DFT results

We ran MN12-L on rhombohedral BiAlO3 (R3c, rhombohedral) (+6.75% [1-100]/[11-20] shear strain) and found that its theoretical bandgap is 3.2 eV.
We ran DFT (PBEsol) on Pd2AlIn3 (Pn-3m, cubic) and found that its theoretical bandgap is 0.0 eV.
We ran r2SCAN+D3(BJ) on PtSe2 (R-3m, rhombohedral) and found that its theoretical bandgap is 0.5 eV. In experiments on PtSe2 (1T, P-3m1), the band gap is 0.62 eV (film, bilayer, scanning tunneling spectroscopy).
We ran GW (G0W0 from r2SCAN) on ZnGa2SiN4 (I-42m) (on the lattice of ZnIn2SiN4) and found that its theoretical bandgap is 2.7 eV.
We ran WC on Mg4Te3O (P-43m, cubic) (remark: doubtful: the gap is so narrow that the bands may be crossed or inverted) and found that its theoretical bandgap is 0.1 eV.
When Sc2TeSe3 (P1, triclinic) ((010) in-plane biaxial strain of -4.5%) is calculated with r2SCAN+SOC, the theoretical bandgap is 0.2 eV.
When HgGaAlTe2Se2 (C2) is calculated with vdW-DF-cx, the theoretical bandgap is 1.0 eV.
When CsScS2 (P-3m1, trigonal) is calculated with LC-ωPBE, the theoretical bandgap is 7.6 eV.
When Y2S3 (Fddd, orthorhombic) (at the lattice parameters of Sc2S3) is calculated with r2SCAN meta-GGA, the theoretical bandgap is 1.4 eV. Experiment gives unstrained Y2S3 (monoclinic, P21/m) a band gap of 2.58 eV.
When Sr2MoO5 (C2, monoclinic) (P = 6 GPa) is calculated with DFT-LDA, the theoretical bandgap is 2.8 eV.
We ran r2SCAN meta-GGA on CuAu5As2 (I4/mmm) and found that its theoretical bandgap is 0.7 eV.
We ran rev-vdW-DF2 on gamma′-GaSe (R-3m, rhombohedral) and found that its theoretical bandgap is 0.5 eV. In the lab, GaSe (phase not stated) shows a band gap of 2.0 eV.